First-principles data

When F_O in amorphous Ga-Zn oxide (Ga:Zn = 5:1) (on a threefold-coordinated O site with Ga neighbors at 1.87, 1.93 and 1.95 Å in the pristine host) is calculated with DD-PBE0 (remark: a learned potential made the glass; not checked against measurements; one site in one model; includes a lasting rearrangement of the glass), the Fermi level, counted upwards from the conduction band minimum, at which the ion takes two electrons and parts into a neutral O vacancy and a distant ion (charge +1) is -0.41 eV. We ran HSE06 on fluorine incorporated in place of oxygen in an amorphous oxide of In, Ga and Zn in the atomic ratio 1:3:2 (nearest neighbors of the original O atom: Ga (1.85 Å), In (2.06 Å), In (2.12 Å), Zn (2.47 Å)) (remark: a learned potential made the glass; not checked against measurements; one site in one model; it settled at another place or with other bonds) and found that its Fermi level, counted upwards from the conduction band minimum, at which the ion takes two electrons and parts into a neutral O vacancy and a distant ion (charge +1) is 0.30 eV. When F_O in amorphous Ga-Zn oxide (Ga:Zn = 1:1) (O site, first coordination shell in the undefected structure: 2 Ga (1.83, 1.88 Å) + 1 Zn (1.99 Å)) is calculated with r2SCAN (remark: a learned potential made the glass; not checked against measurements; one site in one model), the Fermi level, counted upwards from the conduction band minimum, at which the ion takes two electrons and parts into a neutral O vacancy and a distant ion (charge +1) is 0.42 eV. When F on O's site in amorphous In-Ga-Zn oxide (In:Ga:Zn = 2:1:1) (at an O site originally bonded to Ga at 1.83 Å, Ga at 1.88 Å, In at 2.12 Å) is calculated with HISS (remark: a learned potential made the glass; not checked against measurements; one site in one model), the Fermi level, counted upwards from the conduction band minimum, at which the ion takes two electrons and parts into a neutral O vacancy and a distant ion (charge +1) is 0.28 eV. When Cl on O's site in amorphous In-Ga-Zn oxide (In:Ga:Zn = 5:1:3) (mean over sites) is calculated with DD-PBE0 (remark: a learned potential made the glass; not checked against measurements; the sites that gave a value needn't be typical; some of the neutral vacancies are shallow in r2SCAN, and may ionise in a larger cell), the Fermi level, counted upwards from the conduction band minimum, at which the ion takes two electrons and parts into a neutral O vacancy and a distant ion (charge +1) is 0.26 eV. We ran r2SCAN on chlorine incorporated in place of oxygen in an amorphous oxide of In, Ga and Zn in the atomic ratio 2:3:1 (O site, first coordination shell in the undefected structure: 2 Ga (1.84, 1.87 Å) + 1 In (2.07 Å)) (remark: a learned potential made the glass; not checked against measurements; one site in one model; includes a lasting rearrangement of the glass) and found that its Fermi level, counted upwards from the conduction band minimum, at which the ion takes two electrons and parts into a neutral O vacancy and a distant ion (charge +1) is 0.16 eV. We ran r2SCAN on F on O's site in amorphous In-Ga oxide (In:Ga = 1:5) (at an O site originally bonded to Ga at 1.83 Å, Ga at 1.85 Å, In at 2.13 Å) (remark: a learned potential made the glass; not checked against measurements; one site in one model) and found that its Fermi level, counted upwards from the conduction band minimum, at which the ion takes two electrons and parts into a neutral O vacancy and a distant ion (charge +1) is 0.54 eV. When chlorine incorporated in place of oxygen in an amorphous oxide of In, Ga and Zn in the atomic ratio 3:2:1 (oxygen position formerly bound to one gallium (1.97 Å) and three indium atoms (2.12, 2.19, 2.22 Å)) is calculated with HSE06 (remark: a learned potential made the glass; not checked against measurements; one site in one model), the Fermi level, counted upwards from the conduction band minimum, at which the ion takes two electrons and parts into a neutral O vacancy and a distant ion (charge +1) is 0.25 eV. When Cl_O in amorphous In-Zn oxide (In:Zn = 1:1) (mean value over the sites) is calculated with HSE06 (relaxed in HSE06) (remark: a learned potential made the glass; not checked against measurements; the sites that gave a value needn't be typical; some of the neutral vacancies are shallow in r2SCAN, and may ionise in a larger cell), the Fermi level, counted upwards from the conduction band minimum, at which the ion takes two electrons and parts into a neutral O vacancy and a distant ion (charge +1) is 0.71 eV. We ran DD-PBE0 on Cl_O in amorphous In-Zn oxide (In:Zn = 1:3) (mean value over the sites) (remark: a learned potential made the glass; not checked against measurements; some of the neutral vacancies are shallow in r2SCAN, and may ionise in a larger cell) and found that its Fermi level, counted upwards from the conduction band minimum, at which the ion takes two electrons and parts into a neutral O vacancy and a distant ion (charge +1) is 0.50 eV. When F on O's site in amorphous InGaZnO4 of low density (5.53 g/cm³) (at an O site originally bonded to Ga at 1.85 Å, Zn at 1.87 Å, Zn at 1.97 Å) is calculated with r2SCAN (remark: a learned potential made the glass; not checked against measurements; one site in one model; may include the glass's own relaxation), the Fermi level, counted upwards from the conduction band minimum, at which the ion takes two electrons and parts into a neutral O vacancy and a distant ion (charge +1) is 0.94 eV. When F_O in amorphous In-Ga oxide (In:Ga = 3:1) (oxygen position formerly bound to one gallium (1.85 Å) and three indium atoms (2.17, 2.31, 2.32 Å)) is calculated with HSE06 (relaxed in HSE06) (remark: a learned potential made the glass; not checked against measurements; one site in one model), the Fermi level, counted upwards from the conduction band minimum, at which the ion takes two electrons and parts into a neutral O vacancy and a distant ion (charge +1) is 0.88 eV. We ran HISS on F on O's site in amorphous Ga-Zn oxide (Ga:Zn = 2:1) (at an O site originally bonded to Ga at 1.84 Å, Ga at 1.86 Å, Ga at 1.89 Å) (remark: a learned potential made the glass; not checked against measurements; one site in one model; a lower form exists) and found that its Fermi level, counted upwards from the conduction band minimum, at which the ion takes two electrons and parts into a neutral O vacancy and a distant ion (charge +1) is 0.01 eV. When F on O's site in amorphous In-Ga oxide (In:Ga = 1:1) (at an O site originally bonded to Ga at 1.98 Å, Ga at 2.04 Å, In at 2.16 Å, In at 2.54 Å) is calculated with HISS (remark: a learned potential made the glass; not checked against measurements; one site in one model), the Fermi level, counted upwards from the conduction band minimum, at which the ion takes two electrons and parts into a neutral O vacancy and a distant ion (charge +1) is 0.71 eV. We ran DD-PBE0 on fluorine incorporated in place of oxygen in an amorphous oxide of In, Ga and Zn in the atomic ratio 1:1:2 (fourfold O site in the pristine host, with Ga at 1.90 Å, Zn at 2.08 and 2.25 Å, and In at 2.09 Å) (remark: a learned potential made the glass; not checked against measurements; one site in one model; includes a lasting rearrangement of the glass) and found that its Fermi level, counted upwards from the conduction band minimum, at which the ion takes two electrons and parts into a neutral O vacancy and a distant ion (charge +1) is -0.54 eV. We ran DD-PBE0 on fluorine incorporated in place of oxygen in an amorphous oxide of In, Ga and Zn in the atomic ratio 1:3:6 (oxygen position formerly bound to one gallium (1.87 Å) and three zinc atoms (1.97, 2.05, 2.05 Å)) (remark: a learned potential made the glass; not checked against measurements; one site in one model; includes a lasting rearrangement of the glass) and found that its Fermi level, counted upwards from the conduction band minimum, at which the ion takes two electrons and parts into a neutral O vacancy and a distant ion (charge +1) is 0.06 eV.